First-principles data

When the magnesium lanthanum nitride MgLa2N2 (I4/mmm, #139) is calculated with GGA-PBEsol (remark: without LO-TO splitting), the highest Γ-point phonon frequency is 404 cm^-1.

We ran HSE on Cu4ZrS4 (I-42m) and found that its volume per atom is 18.9 Å3/atom.

When the barium copper arsenide BaCuAs2 (Cmcm, #63) (-0.5% equibiaxial strain in (001)) is calculated with r²SCAN, the distance from Cu to its farthest first-shell neighbor is 2.577 Å and the out-of-plane strain ε⊥ for the (001) orientation is 0.393 %.

When the copper aluminum gallium oxide Cu2AlGa3O8 (R-3m, #166) is calculated with DFT-LDA, the net magnetization is 0.14 μB per atom.

When BeZnPb2SbPAs2 (P1, #1) is calculated with r²SCAN, the average distance from Sb to its 4 nearest neighbors is 2.709 Å.

When AlNbO4 (F-43m) is calculated with SOGGA11, the enthalpy of formation is -2.78 eV per atom.

We ran TM on La2TeS (R3m) (on the lattice of Y2TeS) and found that its theoretical E_gap is 0.00 eV.

When the calcium magnesium antimonide CaMgSb (I4/mmm, #139) is calculated with TM, the electronic DOS in a window of about ±0.2 eV centered on the Fermi energy is 0.257 states/eV per atom.

We ran r²SCAN on Sn3Ge8Pb (P3m1, #156) (-1.5% equibiaxial strain in (11-20)) and found that its out-of-plane strain ε⊥ for the (11-20) orientation is 0.746 %.

When intermetallic NbPd4 (I4/m, #87) is calculated with PBEsol+DMFT, the largest lasting magnetic moment of any d shell in the paramagnetic regime is 0.153 Bohr magnetons, the largest instantaneous d-shell magnetic moment is 1.752 Bohr magnetons and the quasiparticle mass enhancement is 1.105.

When intermetallic AuAgIn4 (P2/m, #10) (fixed AuAgSn4 cell) is calculated with optPBE-vdW, the electronic DOS in a window of about ±0.2 eV centered on the Fermi energy is 0.426 states/eV per atom.

We ran optB88-vdW on MgZn2Ga2O6 (R3m) and found that its theoretical Eg^dir is 1.447 eV.